Calculations on rock-salt YAs (Fm-3m) with r²SCAN yield a shear modulus of 57 GPa and a Young's modulus of 140 GPa.

Calculations on MnSc2Se2S2 (Cm) with r²SCAN yield a magnetic moment of 0.00 μB per atom.

Calculations on Sr2Co4GaSi3 (P4mm) (element: H) with GGA-PBEsol yield a mean binding energy of H in the voids of 0.18 eV, a swelling on filling with H of 1.1 % and a H atoms taken up per formula unit of 2.

Calculations on the (112) surface of TiVP (Pnma) with r2SCAN+rVV10 yield a work function of 4.12 eV.

Calculations on CaIn3 (Pm-3m) with revTPSS yield a density of 6.45 g/cm³ and a states at Fermi level of 0.41 per eV per atom.

Calculations on RbNa5Hg2 (Immm) with r²SCAN yield a formation energy of -0.14 eV per atom.

With r²SCAN, we obtain for LuRh3B2 (P6/mmm) a volume of 12.9 Å³ per atom.

Calculations on the (10-13) surface of β′-Mg9Si5 with r²SCAN yield a work function of 3.46 eV.

Calculations on CsLi2Sb (Pmmn) (temperature: 300, carriers: electrons, doping: 19) with r²SCAN yield a ratio of the best axis's peak power factor with electrons at 300 K by AMSET to the worst axis's at that doping of 1.7, a peak figure of merit with electrons at 300 K for an assumed lattice of 0.12, an electrons' deformation potential of 2.3 eV and an electronic permittivity, as AMSET was given it of 5.7.

Calculations on SrInAl (C2/m) with r²SCAN yield a formation energy of -0.45 eV per atom.

With PBEsol+DMFT at 600 K, paramagnetic, we obtain for Fe3Si2O8 (P21/c) (remark: probably too wide) a gap of the paramagnet by DMFT of 4.42 eV.

Calculations on wurtzite CdTe with derived from DFT (r2SCAN) yield a band gap of the r2SCAN run from which G0W0 starts of 1.27 eV.